1. monolayer H-terminated Ge(110) (one H per top Ge atom) after adsorbing 4.4 HCl molecules per nm², removal of one surface atom as GeHCl2(g), 1.36 nm² cell: rev-vdW-DF2//r2SCAN+rVV10 (remark: not checked against measurements; a rebuilt layer, which a real surface needn't reach; an upper bound) lowest-energy removal cost among the sites examined, any ligands taken off the surface 2.66 eV
2. Si(100)-(2×1), with one H on each dimer atom, after adsorbing 5.1 HF per nm², removal of one surface atom as SiF4(g), 1.18 nm² cell: HSE06//r2SCAN+rVV10 (remark: not checked against measurements; a rebuilt layer, which a real surface needn't reach; an upper bound) lowest-energy removal cost among the sites examined, any ligands taken off the surface 2.31 eV